We ran r2SCAN+U+rVV10 on I8 Mn2 Na1 Tl1 [P3̄, No. 147] and found that its ρλ along the worst axis is 309 ×10⁻¹⁶ Ω m² and its charge-current spin polarization P_j is 100 %.
We ran r²SCAN on Ba1 Cu1 Rh1 Sb2 [P4/nmm, No. 129] and found that its ρλ along the worst axis is 34.7 ×10⁻¹⁶ Ω m².
We ran r²SCAN on Fe1 Ge3 Sr1 [I4mm, No. 107] and found that its ρλ along the worst axis is 69.7 ×10⁻¹⁶ Ω m².
When Au2InBi [Pm] is calculated with r²SCAN, the ρλ along the worst axis is 14.0 ×10⁻¹⁶ Ω m².
When Co1 La2 Mg4 Pd1 [Amm2, No. 38] is calculated with r²SCAN, the ρλ along the worst axis is 48.1 ×10⁻¹⁶ Ω m² and the charge-current spin polarization P_j is 29 %.
We ran r²SCAN on NbPd12Cu6 [R-3] and found that its ρλ along the worst axis is 23.8 ×10⁻¹⁶ Ω m².
We ran r²SCAN on TbCr4Al8 [I4/mmm] and found that its ρλ along the worst axis is 60.2 ×10⁻¹⁶ Ω m².
When Mo2 V1 W2 [C2/m, No. 12] is calculated with r²SCAN, the ρλ along the worst axis is 9.66 ×10⁻¹⁶ Ω m².
When Ba1 Sb1 Sn1 [P6̄m2, No. 187] is calculated with r2SCAN+rVV10, the ρλ along the worst axis is 23.3 ×10⁻¹⁶ Ω m².
When Ag5 Pd1 Sr6 [Cmmm, No. 65] is calculated with r²SCAN, the ρλ along the worst axis is 13.7 ×10⁻¹⁶ Ω m².
When Cr3 Fe1 Hf2 [C2/m, No. 12] is calculated with r²SCAN, the ρλ along the worst axis is 18.7 ×10⁻¹⁶ Ω m² and the charge-current spin polarization P_j is 32 %.
When Mo3 Ta4 [I4/mmm, No. 139] is calculated with r²SCAN, the ρλ along the worst axis is 9.80 ×10⁻¹⁶ Ω m².
We ran r²SCAN on Pd2Cu2Zn3 [C2/m] and found that its ρλ along the worst axis is 11.3 ×10⁻¹⁶ Ω m².
When Ca1 La5 Te8 [I4̄, No. 82] is calculated with r2SCAN+rVV10, the ρλ along the worst axis is 52.8 ×10⁻¹⁶ Ω m².
We ran r²SCAN on Pb1 Pd2 Sr2 [C2/c, No. 15] and found that its ρλ along the worst axis is 28.5 ×10⁻¹⁶ Ω m².
When Fe1 Sb1 Te1 [P2₁/c, No. 14] is calculated with r²SCAN, the ρλ along the worst axis is 145 ×10⁻¹⁶ Ω m².
When Ba3 Ge1 Pd3 [Cmcm, No. 63] is calculated with r²SCAN, the ρλ along the worst axis is 50.0 ×10⁻¹⁶ Ω m².
When Al1 Cu2 Sc2 [P4/mbm, No. 127] is calculated with r²SCAN, the ρλ along the worst axis is 18.3 ×10⁻¹⁶ Ω m².
When Au1 Pt2 Sc2 [P4/mbm, No. 127] is calculated with r²SCAN, the ρλ along the worst axis is 14.9 ×10⁻¹⁶ Ω m².
When Mn1 Pd8 Ta2 [C2/m, No. 12] is calculated with r²SCAN, the ρλ along the worst axis is 26.5 ×10⁻¹⁶ Ω m².
We ran r²SCAN on Bi1 Sn2 Ti8 [C2/m, No. 12] and found that its ρλ along the worst axis is 80.2 ×10⁻¹⁶ Ω m².
We ran r2SCAN+rVV10 on Bi1 Ca2 Sn1 [P4/mmm, No. 123] and found that its ρλ along the worst axis is 49.7 ×10⁻¹⁶ Ω m².
We ran r²SCAN on Cu1 In3 Mg3 Pd2 [P6̄2m, No. 189] and found that its ρλ along the worst axis is 15.2 ×10⁻¹⁶ Ω m².
When Fe1 Ga1 Mn1 [I4mm, No. 107] is calculated with r²SCAN, the ρλ along the worst axis is 12.2 ×10⁻¹⁶ Ω m² and the charge-current spin polarization P_j is 87 %.